{"compound": "NH3(ads) on Ru(0001) at a preadsorbed 1,5-COD coverage of 1.3 nm⁻²", "system": "1.59 nm² cell, cod: 1,5-cyclooctadiene", "method": "rev-vdW-DF2", "net adsorbate charge (Bader partitioning of the electron density) [e]": 0.10, "work function change upon adsorption, ΔΦ [eV]": -0.31, "harmonic ν_max of the adsorbate [cm-1]": 3423}